Q: What does HSE06 give for Na₂Cu₂USe₄ (space group C2/m, no. 12)?
A: The theoretical Eg^dir is 1.74 eV.